DFT results

Task: estimate the one-shot HSE06 on r²SCAN+rVV10 orbitals and geometries result for a free-standing HfO2 slab (parent phase: monoclinic P21/c, orientation: (001), cation layers: 6) (2×1 cell, bare, doped with 1 Si for Hf per 53 Å² cell, dopants in the middle layers) (remark: not checked against measurements; the k-mesh can miss a band edge).
Answer: ionization energy (IE) on the side with the higher vacuum energy 8.19 eV, IP (surface with the lower vacuum level) 8.07 eV, EA (higher-vacuum-level surface) 2.90 eV, electron affinity relative to the lower of the film's two vacuum levels 2.77 eV and theoretical bandgap (counting any surface states) 5.30 eV

Task: estimate the DFT-r2SCAN result for a Cl(i) center in AuAl2 (purple plague) (space group Fm-3m, No. 225) (competing low-energy geometry with off-lattice host Al, Cl coordination: 2 Al + 2 Au, d(Cl–nearest ideal Al site) = 1.67 Å).
Answer: nearest Cl–Al separation 2.26 Å and nearest Cl–Au separation 2.46 Å

Task: estimate the ωB97M-V//ωB97X-D3(BJ) result for the product complex (PC) for the ligand exchange HfF4(g) + AlH3(g) → HfHF3(g) + AlH2F(g) (spin-zero state) (remark: not checked against measurements).
Answer: enthalpy change from the free reactants at 298 K -121.0 kJ/mol

Task: estimate the r²SCAN+rVV10 result for the etch step (*Si)SiHCl2 + HF(g) + H2O(g) → *SiH + H2O(g) + SiHCl2F(g) (HF breaking the last Si-Si back bond, with H2O as the proton's relay) on Si(111) surface with each topmost Si atom bonded to one H atom (in-plane cell area of 1.15 nm²).
Answer: ZPE correction to the activation energy from the adsorbed state -0.08 eV, zero-point energy correction to the TS energy with respect to the isolated reactants 0.07 eV, ZPVE correction to ΔE_coads of the two molecules in the pre-reaction state 0.15 eV and zero-point energy correction to the reaction energy from separated reactants to separated products 0.02 eV

Q: What does HSE06 on r²SCAN+rVV10 geometries give for Dy-doped m-HfO2 (P21/c), 12.5 cat% Dy, with 3.12% compensating O vacancies (zero stress, one Hf28Dy4O62 special quasirandom structure (SQS)) (remark: not checked against measurements; 4f levels left out)?
A: The theoretical bandgap (counting any defect levels) is 5.30 eV.

Q: What does HISS give for a stack of h-BN on monolayer WSe2 (interface no. 2) (remark: the same calculation in HSE06 missed its lab check)?
A: The valence band offset (VBM of monolayer WSe2 less that of h-BN) is 1.81 eV and the conduction band offset (CBM of h-BN less that of monolayer WSe2) is 2.62 eV.

Task: estimate the B3LYP-D4/C-PCM with no outer waters result for the [CaF(H2O)7]⁺ cation in water (dodecahedral, S = 0).
Answer: distance from the most positive H to its bonded O atom 0.969 Å, ZPE 438.2 kJ/mol and co-ordination number of the calcium centre 8

Q: What does rev-vdW-DF2//r²SCAN+rVV10 give for the reaction O-H* + TiCl4 → O-TiCl3* + HCl (first ligand exchange) on hydroxylated m-HfO2(-111) (2.3 terminal OH nm⁻², 2.3 bridging OH nm⁻²) (surface supercell of 1.31 nm²) (remark: r2SCAN+rVV10 missed its lab check on barriers; a lower path may exist)?
A: The energy barrier measured from the adsorbed state is 0.43 eV, the transition-state energy relative to the separated reactants is -1.09 eV and the reverse reaction barrier relative to the adsorbed product state is 0.66 eV.